Simulation summary

[HSE12s] AgV3 (Cmmm, no. 65) (remark: doubtful: it relaxed to a cell whose proportions differ from the given one's by over 8%): computed band gap = 0.0 eV
[PBEsol] CuKMgSe2 (P2/c, no. 13): computed band gap = 2.1 eV